[HSE06 on r2SCAN geometries] a-InGaZnO4 (low density, 5.24 g/cc), O atom (bonded to 2 In and 2 Zn at 1.94 to 2.41 Å), quenched, defect-free, sample ID 4 (remark: such values missed their lab check; a learned potential made the glass): quadrupole coupling C_Q of ¹⁷O = 2.73 MHz
[HSE06 on r2SCAN geometries] amorphous In-Ga-Zn-O (In:Ga:Zn = 1:1:2), O atom (bonded to 1 Ga and 3 Zn; 2.73 Å from the defect) at interstitial H (charge -1; as H on metal; nearest metals Zn at 1.5 Å, In at 2.0 Å, In at 3.3 Å, Zn at 3.6 Å and In at 3.7 Å) (remark: such values missed their lab check; a learned potential made the glass; usually not the lowest form at this charge; includes a lasting rearrangement of the glass): quadrupole coupling C_Q of ¹⁷O = 3.50 MHz
[LAK on r2SCAN geometries] amorphous In-Zn oxide (In:Zn = 1:1), O atom (bonded to 2 In and 2 Zn at 1.95 to 2.19 Å), defect-free, quenched sample 4 (remark: such values missed their lab check; a learned potential made the glass): quadrupole coupling C_Q of ¹⁷O = -2.63 MHz
[HSE06 on r2SCAN geometries] indium zinc oxide (amorphous, 1 In per 3 Zn), O atom (bonded to 1 In and 4 Zn; to 1 In and 3 Zn without the defect; 3.47 Å from the defect) at an O vacancy (charge 0; the missing O was bonded to 2 In and 2 Zn; nearest metals In at 1.4 Å, Zn at 2.1 Å, In at 2.7 Å, Zn at 3.2 Å and Zn at 3.3 Å) (remark: such values missed their lab check; a learned potential made the glass; includes a lasting rearrangement of the glass): quadrupole coupling C_Q of ¹⁷O = 2.98 MHz
[HSE06 on r2SCAN geometries] amorphous In-Ga-Zn-O (In:Ga:Zn = 4:2:3), O atom (bonded to 3 In and 1 Zn; 3.10 Å from the defect) at an O vacancy (charge +2; the missing O was bonded to 2 In, 1 Ga and 1 Zn; nearest metals In at 2.0 Å, Zn at 2.3 Å, Ga at 2.3 Å, In at 2.7 Å and In at 3.4 Å) (remark: such values missed their lab check; a learned potential made the glass; the structure isn't a minimum in HSE06): quadrupole coupling C_Q of ¹⁷O = -2.46 MHz
[HSE06 on r2SCAN geometries] amorphous In-Ga-Zn oxide (In:Ga:Zn = 2:3:1), O atom (bonded to 1 In, 1 Ga and 1 Zn; 3.52 Å from the defect) at an O vacancy holding one H (charge +1; as H on metal; the missing O was bonded to 2 In and 1 Ga; nearest metals Ga at 1.7 Å, In at 2.1 Å, In at 3.3 Å, In at 3.5 Å and Ga at 3.6 Å) (remark: such values missed their lab check; a learned potential made the glass): quadrupole coupling C_Q of ¹⁷O = 5.27 MHz
[HSE06 on r2SCAN geometries] amorphous In-Ga-Zn-O (In:Ga:Zn = 3:1:1), O atom (bonded to 3 In; 3.95 Å from the defect) at interstitial H (charge +1; as a hydroxyl; nearest metals In at 2.4 Å, In at 2.5 Å, In at 2.6 Å, Ga at 3.1 Å and In at 3.1 Å) (remark: such values missed their lab check; a learned potential made the glass): quadrupole coupling C_Q of ¹⁷O = 4.64 MHz
[r²SCAN] amorphous In-Ga-Zn-O (In:Ga:Zn = 4:1:1), O atom (bonded to 3 In and 1 Zn; 2.68 Å from the defect) at interstitial H (charge -1; as a hydroxyl; nearest metals In at 2.3 Å, Zn at 2.4 Å, In at 2.6 Å, In at 2.7 Å and In at 3.4 Å) (remark: such values missed their lab check; a learned potential made the glass; it may ionize in a larger cell; metals trap two of the electrons, and in HSE06 such forms are almost never as stable as charge +1; includes a lasting rearrangement of the glass): quadrupole coupling C_Q of ¹⁷O = 2.43 MHz, field-gradient asymmetry η = 0.70
[LAK on r2SCAN geometries] amorphous-phase Ga2O3, O atom (bonded to 3 Ga; 2.97 Å from the defect) at interstitial H (charge -1; as a hydroxyl; nearest metals Ga at 2.3 Å, Ga at 2.5 Å, Ga at 2.6 Å, Ga at 2.9 Å and Ga at 3.2 Å) (remark: such values missed their lab check; a learned potential made the glass; metals trap two of the electrons, and in HSE06 such forms are almost never as stable as charge +1; includes a lasting rearrangement of the glass; the sign means little, as η is near 1): quadrupole coupling C_Q of ¹⁷O = -4.76 MHz
[r²SCAN] amorphous In-Ga-Zn oxide (In:Ga:Zn = 5:1:6), O atom (bonded to 1 In and 3 Zn; 3.67 Å from the defect) at interstitial H (charge +1; as a hydroxyl; nearest metals Zn at 2.5 Å, Zn at 2.6 Å, In at 2.6 Å, In at 2.6 Å and In at 2.8 Å) (remark: such values missed their lab check; a learned potential made the glass): quadrupole coupling C_Q of ¹⁷O = -3.75 MHz, field-gradient asymmetry η = 0.54
[LAK on r2SCAN geometries] amorphous In-Ga-Zn-O (In:Ga:Zn = 2:1:2), O atom (bonded to 4 In; to 3 In without the defect; 2.78 Å from the defect) at an O vacancy holding one H (charge -1; as H on metal; the missing O was bonded to 3 In and 1 Ga; nearest metals Ga at 1.6 Å, In at 2.2 Å, In at 2.4 Å, In at 2.5 Å and Ga at 3.4 Å) (remark: such values missed their lab check; a learned potential made the glass; it may ionize in a larger cell; metals trap two of the electrons, and in HSE06 such forms are almost never as stable as charge +1; includes a lasting rearrangement of the glass; the sign means little, as η is near 1): quadrupole coupling C_Q of ¹⁷O = 2.70 MHz
[r2SCAN with semicore states] amorphous-phase In2O3, O atom (bonded to 4 In at 2.10 to 2.31 Å), quenched, defect-free, sample ID 4 (remark: such values missed their lab check; a learned potential made the glass): quadrupole coupling C_Q of ¹⁷O = 1.08 MHz
[r²SCAN] amorphous In-Ga-Zn-O (In:Ga:Zn = 3:2:1), O atom (bonded to 3 In and 1 Ga; 2.97 Å from the defect) at an O vacancy holding one H (charge +1; as H on metal; the missing O was bonded to 3 In and 1 Ga; nearest metals In at 1.9 Å, In at 2.2 Å, In at 2.6 Å, Ga at 2.7 Å and In at 3.8 Å) (remark: such values missed their lab check; a learned potential made the glass): quadrupole coupling C_Q of ¹⁷O = 3.35 MHz, field-gradient asymmetry η = 0.20
[LAK on r2SCAN geometries] amorphous In-Ga-Zn-O (In:Ga:Zn = 1:3:2), O atom (bonded to 3 Ga; 3.77 Å from the defect) at interstitial H (charge -1; as a hydroxyl; nearest metals Ga at 2.3 Å, Zn at 2.5 Å, Ga at 2.8 Å, Zn at 2.8 Å and Ga at 2.9 Å) (remark: such values missed their lab check; a learned potential made the glass; metals trap two of the electrons, and in HSE06 such forms are almost never as stable as charge +1): quadrupole coupling C_Q of ¹⁷O = 4.89 MHz
[r2SCAN with semicore states] amorphous In-Ga-Zn-O (In:Ga:Zn = 3:1:2), O atom (bonded to 2 In and 1 Ga at 1.82 to 2.12 Å), quenched, defect-free, sample ID 1 (remark: such values missed their lab check; a learned potential made the glass): quadrupole coupling C_Q of ¹⁷O = 5.39 MHz
[HSE06 on r2SCAN geometries] amorphous In-Ga-Zn-O (In:Ga:Zn = 1:1:4), O atom (bonded to 1 Ga and 2 Zn; 2.91 Å from the defect) at interstitial H (charge +1; as a hydroxyl; nearest metals Ga at 2.5 Å, Zn at 2.5 Å, Zn at 2.5 Å, Zn at 2.6 Å and Zn at 2.9 Å) (remark: such values missed their lab check; a learned potential made the glass): quadrupole coupling C_Q of ¹⁷O = 4.95 MHz
[r²SCAN] indium zinc oxide (amorphous, 2 In per 1 Zn), O atom (bonded to 4 In; 4.00 Å from the defect) at an O vacancy holding two H (charge 0; as two H on metals; the missing O was bonded to 4 In; nearest metals In at 2.1 Å, In at 2.2 Å, In at 2.7 Å, In at 3.0 Å and In at 3.5 Å) (remark: such values missed their lab check; a learned potential made the glass; the structure isn't a minimum in HSE06): quadrupole coupling C_Q of ¹⁷O = 1.90 MHz, field-gradient asymmetry η = 0.75
[HSE06 on r2SCAN geometries] gallium zinc oxide (amorphous, 5 Ga per 1 Zn), O atom (bonded to 3 Ga; 2.16 Å from the defect) at interstitial H (charge -1; as a hydroxyl; nearest metals Ga at 2.3 Å, Zn at 2.4 Å, Ga at 2.5 Å, Ga at 2.6 Å and Ga at 2.7 Å) (remark: such values missed their lab check; a learned potential made the glass; metals trap two of the electrons, and in HSE06 such forms are almost never as stable as charge +1; includes a lasting rearrangement of the glass): quadrupole coupling C_Q of ¹⁷O = 5.63 MHz
[r²SCAN] amorphous In-Ga-Zn oxide (In:Ga:Zn = 10:1:1), O atom (bonded to 3 In and 1 Zn; 3.58 Å from the defect) at interstitial H (charge +1; as a hydroxyl; nearest metals In at 2.5 Å, In at 2.6 Å, In at 2.7 Å, In at 2.9 Å and In at 3.1 Å) (remark: such values missed their lab check; a learned potential made the glass; includes a lasting rearrangement of the glass): quadrupole coupling C_Q of ¹⁷O = -1.96 MHz, field-gradient asymmetry η = 0.74
[HSE06 on r2SCAN geometries] amorphous In-Ga-Zn-O (In:Ga:Zn = 1:4:1), O atom (bonded to 2 In and 2 Ga at 1.89 to 2.25 Å), quenched, defect-free, sample ID 2 (remark: such values missed their lab check; a learned potential made the glass): quadrupole coupling C_Q of ¹⁷O = 1.70 MHz
[r²SCAN] amorphous In-Ga oxide (In:Ga = 3:1), O atom (bonded to 2 In and 1 Ga; 2.89 Å from the defect) at an O vacancy (charge 0; the missing O was bonded to 1 In and 2 Ga; nearest metals Ga at 1.5 Å, In at 1.9 Å, Ga at 2.4 Å, Ga at 2.7 Å and Ga at 3.5 Å) (remark: such values missed their lab check; a learned potential made the glass): quadrupole coupling C_Q of ¹⁷O = 3.74 MHz, field-gradient asymmetry η = 0.85
[r²SCAN] amorphous In-Ga-Zn-O (In:Ga:Zn = 2:1:1), O atom (bonded to 1 In, 1 Ga and 1 Zn; to 2 In, 1 Ga and 1 Zn without the defect; 2.76 Å from the defect) at interstitial H (charge -1; as H on metal; nearest metals In at 1.8 Å, Zn at 2.0 Å, In at 2.8 Å, In at 2.9 Å and Ga at 2.9 Å) (remark: such values missed their lab check; a learned potential made the glass; usually not the lowest form at this charge): quadrupole coupling C_Q of ¹⁷O = -4.16 MHz, field-gradient asymmetry η = 0.72
[LAK on r2SCAN geometries] indium zinc oxide (amorphous, 5 In per 1 Zn), O atom (bonded to 3 In; 3.32 Å from the defect) at interstitial H (charge -1; as a hydroxyl; nearest metals In at 2.7 Å, In at 2.8 Å, In at 2.8 Å, In at 2.8 Å and In at 2.9 Å) (remark: such values missed their lab check; a learned potential made the glass; metals trap two of the electrons, and in HSE06 such forms are almost never as stable as charge +1; includes a lasting rearrangement of the glass): quadrupole coupling C_Q of ¹⁷O = 4.56 MHz
[r2SCAN with semicore states] amorphous In-Ga-Zn-O (In:Ga:Zn = 2:2:1), O atom (bonded to 2 In and 1 Ga at 1.83 to 2.16 Å), quenched, defect-free, sample ID 1 (remark: such values missed their lab check; a learned potential made the glass): quadrupole coupling C_Q of ¹⁷O = 4.69 MHz